Computed values

Formula; Case; Theory; Remark; Result
gaseous Sr(C5Me5)2(thf)2; from the crystal with space group C2/c, 4 formula units per primitive cell; rev-vdW-DF2; -; "dipole moment μ 7.96 D; average Sr-O bond distance 2.616 Å; average Sr-C bond distance 2.831 Å"
gaseous AlH2(SiMe3); name: dihydrido(trimethylsilyl)aluminium; ωB97M-V without VV10//ωB97X-D3(BJ); -; μ 1.12 D
gaseous TaCl5(py); name: pentachloro(pyridine)tantalum; ωB97M-V without VV10//ωB97X-D3(BJ); -; μ 6.83 D
gaseous MoOI4; -; PBE0-D3(BJ); -; "electric dipole moment 1.36 D; HOMO level -7.08 eV; theoretical E_gap (HOMO-LUMO) 1.82 eV; E_ZPVE 15.4 kJ/mol; S°_298 465 J/(mol K); strongest infrared absorption peak, harmonic wavenumber 1085 cm⁻¹"
gaseous GeMe2I2; name: diiododimethylgermane; ωB97M-V without VV10//ωB97X-D3(BJ); -; μ 2.66 D
gaseous AlBr2I; name: dibromoiodoaluminium; ωB97M-V without VV10//ωB97X-D3(BJ); -; μ 0.37 D
gaseous RhO(acac)(CO); acac: acetylacetonate; ωB97X-D3(BJ); -; dipole moment μ 4.07 D
gaseous HfCl4; from the crystal with space group P2/c, 2 formula units per primitive cell; rev-vdW-DF2; -; "dipole moment μ 0.00 D; lowest vibrational frequency in the harmonic approximation 100 cm⁻¹"
gaseous HfCl4(CO); name: carbonyltetrachlorohafnium; ωB97M-V without VV10//ωB97X-D3(BJ); -; μ 2.43 D
gaseous CoH(NH2)(CO)3; -; ωB97X-D3(BJ); a species has a lower, rearranged form; dipole moment μ 0.76 D
two-atom system of uncharged Zn and Hf in free space; lowest state found, a positive value means Hf is the positive end of the dipole; scalar-relativistic r²SCAN; -; "μ at 2.4 Å separation 0.37 D; μ at 2.6 Å separation 0.32 D"
gaseous AsMe2(SiH3); -; PBE0-D3(BJ); -; "electric dipole moment 1.07 D; HOMO level -6.71 eV; theoretical E_gap (HOMO-LUMO) 6.46 eV; E_ZPVE 259.6 kJ/mol; S°_298 367 J/(mol K); strongest infrared absorption peak, harmonic wavenumber 855 cm⁻¹"
gaseous TiCp(OH)2; name: (cyclopentadienyl)dihydroxotitanium; ωB97M-V without VV10//ωB97X-D3(BJ); -; μ 1.96 D
an isolated pair of neutral Ne and Cu atoms; lowest electronic state found, positive if the Cu end is positive; scalar-relativistic r²SCAN; -; "μ at 0.45 Å separation 1.47 D; μ at 0.5 Å separation 1.70 D; μ at 0.6 Å separation 2.25 D; μ at 0.7 Å separation 3.18 D; μ at 0.8 Å separation -1.73 D; μ at 0.9 Å separation -3.77 D"
two-atom system of uncharged P and Tl in free space; lowest state found, a positive value means Tl is the positive end of the dipole; scalar-relativistic r²SCAN; -; "μ at 1.2 Å separation 1.15 D; μ at 1.3 Å separation 1.39 D; μ at 1.4 Å separation 1.65 D; μ at 1.5 Å separation 1.93 D; μ at 1.6 Å separation 2.21 D; μ at 1.8 Å separation 2.74 D"
two-atom system of uncharged F and La in free space; lowest state found, a positive value means La is the positive end of the dipole; scalar-relativistic r²SCAN; -; "μ at 0.2 Å separation 5.55 D; μ at 0.25 Å separation 4.60 D; μ at 0.3 Å separation 2.55 D; μ at 0.4 Å separation -0.79 D; μ at 0.45 Å separation -0.23 D; μ at 0.5 Å separation 0.23 D"